Computed values

Crystal	Symmetry	System	Theory	E_surf of the energetically preferred (2−16) termination in the N-rich limit [J/m^2]	Work function of the most stable (2−16) termination in the N-rich limit [eV]
rhombohedral ZrSc8N6	R-3	face: (2 -1 6), rich: N	r2SCAN	1.39	2.52